Calculated properties

pair of neutral Be and Sr atoms in vacuum, lowest electronic state found, relative to the separate atoms by scalar-relativistic PBE0 (remark: not checked against measurements) => interatomic potential at 1.4 Å 10.25 eV, interatomic potential at 1.5 Å 7.736 eV, interatomic potential at 1.6 Å 5.993 eV, interatomic potential at 1.8 Å 3.733 eV, interatomic potential at 2 Å 2.371 eV, interatomic potential at 2.2 Å 1.560 eV
a-SiO2 in the dried state (surface concentration of free OH: 1.4/nm²) with Si sites that are strained and exposed, SiCl4 adsorbed, 1.45 nm² cell by HSE06-D3(BJ)//r²SCAN+rVV10 (remark: not checked against measurements; one patch of a glass that a learned potential made; the slab has a lower form) => ΔE_ads for the molecularly adsorbed state (negative = stable) -0.71 eV
4H-SiC in P63mc, F on C's site next to a vacancy of Si, on the hexagonal site of C and the quasi-cubic site of Si, net spin 0 μB at charge -1 and 1 μB at charge -2, in a metastable form at charge -2 by HSE06 => mass-weighted displacement ΔQ between charge states -1 and -2 1.70 amu^½ Å, largest shift in atomic position between the relaxed -1 and -2 charge states 0.34 angstrom
gaseous isopropylamine (iPrNH2), C atom (bonded to 3 H and C; one of 2 alike), isolated molecule by r²SCAN ΔSCF on r²SCAN+rVV10 geometries => EB(C 1s) (E_vac = 0, calibrated to one experimental line) 290.44 eV, C 1s BE shift from C with 4 bonded H neighbors in CH4 vapor -0.40 eV, initial-state component of the C 1s binding energy shift with respect to C coordinated by 4 H atoms in gaseous CH4 0.14 eV, screening term in ΔEB(C 1s) relative to C bound to 4 H in CH4(g) -0.54 eV
rutile TiO2 in P42/mnm, Ir on Ti's site by DD-RSH-CAM (remark: a further charge may be stable) => most positive stable charge state 3 e, lowest stable charge state q -1 e
clean copper (111) surface, butyl(dimethylamino)dimethylsilane adsorbed, 1.48 nm² cell by r²SCAN+rVV10 => adsorption-induced change in cell dipole moment, positive with the positive end outward 0.84 e Å, work function change upon adsorption -1.02 eV, adsorption-energy ZPE correction -0.02 eV, harmonic ΔS of adsorption at 250 °C and 1 bar -216 J/(mol K)
amorphous indium gallium zinc oxide with an atomic ratio of In:Ga:Zn = 2:2:1, O atom (bonded to 3 In and 1 Ga; 3.33 Å from the defect) at interstitial H (charge -1; as a hydroxyl; nearest metals Ga at 2.7 Å, Zn at 2.7 Å, In at 2.9 Å, In at 2.9 Å and In at 3.1 Å) by HSE06 on r²SCAN geometries (remark: such values missed their lab check; a learned potential made the glass; metals trap two of the electrons, and in HSE06 such forms are almost never as stable as charge +1) => ¹⁷O quadrupole coupling constant (C_Q) 3.88 MHz
Bi-doped Si3Ge (P-4m2, 2.08% of Ge sites substituted, 2.5×10²⁰ cm⁻³), ordered alloy, periodic array of neutral dopants, at the undoped r2SCAN lattice, no spin-orbit coupling by LAK on r²SCAN geometries (remark: not checked against measurements) => ΔE of the lowest split CBM level (doped minus undoped) -0.104 eV, unfolded spectral weight of the lowest component of the split conduction band minimum 89 %, doping-induced energy shift of the second level from the bottom of the split CB edge manifold 0.222 eV, unfolded spectral weight of the second-lowest component of the split conduction band minimum 7 %
7-layer stack of BN in Ab Bc Ca Ab Bc Ca Ab stacking, sites lettered from the bottom, anions in capitals by rev-vdW-DF2 (remark: not checked against measurements) => a (fixed at the monolayer value) 2.509 angstrom, areal binding energy per interlayer interface 21.47 meV/Å², dipole potential step (upper vacuum relative to lower vacuum) 842.7 mV, perpendicular 2D polarization P⊥ (positive from bottom to top) 7.461 pC/m
single H2O inserted as an intact molecule or an OH pair into a low-density (5.24 g/cm³) a-InGaZnO4 model, mean over sites beside voids by HISS (remark: a learned potential made the glass; not checked against measurements, and a related check on crystals missed) => energy of the hydroxyl pair with respect to the undissociated molecule -0.37 eV
amorphous SiO2 on monolayer MoS2, O dangling bond (backed by one Si) (charge +1; 0.3 Å into the amorphous SiO2 from the interface; nearest its centre are O at 0.0 Å, S at 1.6 Å and Si at 1.7 Å) in a stack by PBEsol on HSE06+D3(BJ) geometries (remark: atoms' shifts narrowly missed their lab check; one small model of the interface; atoms move off their sites) => initial-state contribution to the defect-induced O 1s binding-energy shift of an atom 0.0 Å from the defect's center 2.65 eV, initial-state contribution to the defect-induced S 2p binding-energy shift of an atom 1.6 Å from the defect's center 2.88 eV, initial-state contribution to the defect-induced Si 2p binding-energy shift of an atom 1.7 Å from the defect's center 1.49 eV, defect-induced initial-state O 1s binding-energy shift averaged over 2 atoms 2.6 Å from the defect center 0.87 eV, initial-state contribution to the defect-induced O 1s binding-energy shift of an atom 2.7 Å from the defect's center 1.02 eV, defect-induced initial-state S 2p binding-energy shift averaged over 2 atoms 3.4 Å from the defect center 0.49 eV
gas-phase reaction Ba(nacnac)2 → Ba(nacnac) + nacnac, nacnac: N,N'-dimethyl-2,4-pentanediiminato by PBE0-D3(BJ) (remark: not checked against measurements) => bond strength as the dissociation enthalpy at T = 298 K 355.4 kJ mol⁻¹, reaction entropy ΔSr (298 K, 1 bar) 201 J/(mol K)
gas-phase dissociation Hf(MeCp)(NMe2)2⁻ → Hf(MeCp)(NMe2)⁻ + NMe2 by ωB97M-V//ωB97X-D3(BJ) (remark: not checked against measurements; more diffuse functions might bind the anion more) => energy of dissociation at 0 K 3.63 eV
bare Co(0001), ordered monolayer of the alkyne C10H18 (R-C≡CH → RCC* + ½ H2, R = octyl), 4.76 molecules per nm², 1 per cell by rev-vdW-DF2 => number of gauche defects in the chains 0 per cell, average number of bonds to the surface 6 per molecule, mean bond length between adsorbate C and surface Co 1.99 angstrom
amorphous ternary oxide containing indium and gallium in a mole ratio of 1 to 1, O atom (neighbours Ga at 1.87 Å (which has 3 O), Ga at 1.94 Å (4 O), In at 2.04 Å (4 O); 2.58 Å from the defect) at an O vacancy (charge +1; the missing O was bonded to 1 In and 2 Ga; nearest metals Ga at 1.8 Å, Ga at 1.9 Å, In at 2.3 Å, In at 3.5 Å and Ga at 3.6 Å) by LAK on r²SCAN geometries (remark: not checked against measurements; a learned potential made the glass; this form is never the stable one in HSE06) => contact hyperfine parameter for O-17 -58.7 MHz, smallest-magnitude principal value of the ¹⁷O hyperfine tensor -46.8 MHz, ¹⁷O HFC tensor principal value of intermediate magnitude -47.0 MHz, principal ¹⁷O hyperfine coupling constant of largest magnitude -82.4 MHz
diamond cubic Si in Fd-3m, B on Si's site next to Pt on Si's site, charge -1 by r2SCAN (remark: such values missed their lab check; one k-point can split like atoms by about 0.3 eV; the frozen core may make Si's shifts 10 to 20% too large) => Si 2p core-electron binding energy shift ΔCEBE referenced to defect-free bulk (initial-state model, mean of 2 atoms at a distance of 4.5 Å from the defect centre) -0.30 eV, Si 2p XPS binding energy shift from the pristine host (initial-state approximation, one atom 4.6 Å away from the defect center) -0.52 eV, Si 2p XPS binding energy shift from the pristine host (initial-state approximation, one atom 5.2 Å away from the defect center) -0.41 eV
gas-phase dissociative ionization e⁻ + GaMe2(NH2) → GaMe(NH2) + CH3⁺ + 2 e⁻ by r²SCAN-D4//ωB97X-D3(BJ) (remark: not checked against measurements) => thermochemical onset at 0 K 13.17 eV
O at an interstitial site in amorphous Ga-Zn oxide (Ga:Zn = 2:1 at. ratio), at a site where it rests at charge 0 as a peroxide ion, with O bonded to Ga at 1.89 Å, Zn at 2.22 Å, and O bonded to Ga at 1.86 Å, Zn at 2.05 Å, Fermi level at the conduction band minimum, against ½O2 by DD-PBE0 (remark: a learned potential made the glass; not checked against measurements, and a related check on crystals missed; one site in one model) => formation energy of the defect in the 0 charge state 1.06 eV, formation energy of the defect in the -2 charge state -3.35 eV
gaseous NiCl2(py)⁺, doublet, cation of: dichloro(pyridine)nickel by r²SCAN-D4//ωB97X-D3(BJ) (remark: a ground state's spin is unsure) => change in electronic energy from doublet to quartet -0.70 eV
NiHg4 in Im-3m, r2SCAN structure by HSE06 => average Fermi velocity 8.69 ×10⁵ m/s
2H-tungsten diselenide in P63/mmc, O substitutional on Se, 2H polytype, at the measured lattice, charge 0, C3v symmetry, local vibrational mode: the highest of 3 by HSE06 => harmonic wavenumber 533 cm-1
amorphous Al2O3 film surface with an areal OH density of 7.2/nm², reaction O-H* + MoCl5 → O-MoCl4* + HCl at a full inhibitor layer of acetic acid (bound by AcOH + OH* → C2H3O2* + H2O; 5.4 per nm²), 1.11 nm² cell, gas at 10 Pa by transition-state theory on r²SCAN+rVV10 (remark: not checked against measurements; a higher saddle may lie on the way; a surface atom is drawn up, over an unknown barrier; an unconfirmed saddle; one patch of a glass that a learned potential made; other bonds change too; the reference layer relaxed to a lower form; the slab has a lower form; with estimated vibrations) => Arrhenius Ea of the reaction from the adsorbed state at 400 °C 2.91 eV, log10 of the prefactor of the reaction from the adsorbed state in s⁻¹ at 400 °C 13.2, log10(k/s⁻¹) from the adsorbed state at 400 °C -8.6, log10 of the reaction probability at 400 °C -19.1
hydroxylated monoclinic HfO2(-111), with 2.3 terminal OH and 2.3 bridging OH per nm², surface O atom (bonded to 3 Hf, and to Hf of the adsorbate; 1.1 Å below the adsorbate-free surface's top heavy atom) beside the adsorbed product of the step O-Hf(C5H5)(NMe2)2* + O3 → O-Hf(C5H5)(NMe2)(NMeCH2-OOOH)* (earlier: HfCp(NMe2)3 binds at O-H and loses NMe2 as HNMe2), coverage 0.76 per nm² by r²SCAN on r²SCAN+rVV10 geometries (remark: the product may have lower forms) => Bader effective charge of oxygen in the ground state -1.36 e, O Bader charge (core-hole state, incl. hole charge) -0.83 e
the gas-phase reaction SbCl2(NHMe) → SbCl2 + NHMe by CCSD(T)//PBE0-D3(BJ) (remark: not checked against measurements) => bond strength as the dissociation enthalpy at T = 298 K 261.3 kJ mol⁻¹